DFT results

When tin substituting for indium together with added hydrogen near the amorphous HfO<sub>2</sub>/amorphous In<sub>3</sub>GaZn<sub>2</sub>O<sub>8</sub> interface (3.1 angstroms inside the In<sub>3</sub>GaZn<sub>2</sub>O<sub>8</sub> (amorphous) from interface 1) is calculated with r²SCAN (remark: one site in one model; this method missed its lab check), the O-H bond length, charge state +2 is 0.981 Å, the harmonic O-H stretching-mode wavenumber (q = +2) is 3447 cm^-1, the O-H stretching-mode wavenumber including anharmonicity, charge state +2 is 3192 cm^-1, the harmonic O–deuterium stretch wavenumber, q = +2 is 2509 cm^-1 and the anharmonic ν(O-D), q = +2 is 2375 cm^-1.